Formula  Space group  Case  Method  Remark  Result
monoclinic ordered Ga0.5Al0.5P0.5Sb0.5  #6  substitutional nitrogen impurity at the phosphorus site (NP) (site 1 of 2), 1 in 8  HSE06  doubtful: it includes the strain energy of another functional's geometry  substitution energy 1.09 eV
rhombohedral Al4Co3  #166  (10-11) surface plane, 10.2 Å film  r2SCAN  -  work function 4.08 eV
LiScIrSb  F-43m  Na substituting for Li, 25% Na  HSE06  -  lattice constant a 6.437 Å; mean distance from the doped site to its 8 nearest neighbours 2.814 Å; change in volume per atom 2.133 %
tetragonal SnAlAgSe4  #82  substitutional arsenic impurity at the selenium site (AsSe), 1 in 20  PBEsol  -  net spin moment of the cell 1 μB; largest spin moment on one atom 0.298 μB
monoclinic NiTa2Si2  #12  (100) surface plane, 8.3 Å film  r2SCAN  -  surface energy 2.98 J/m2
orthorhombic Ni5Ge  #67  (110) surface plane, 8.1 Å film  PBEsol  -  work function 5.12 eV
monoclinic MgB2F8  #12  neutral fluorine vacancy defect (VF) (site 1 of 3), 33-atom cell  optB88-vdW  -  net spin moment of the cell 1 μB; largest spin moment on one atom 0.591 μB
AsP  -  substitutional germanium impurity at the arsenic site (GeAs) in a sheet, 25% Ge  r2SCAN  -  height between the outermost atoms 1.534 Å; mean distance from the doped site to its 3 nearest neighbours 2.376 Å; change in area per atom 3.070 %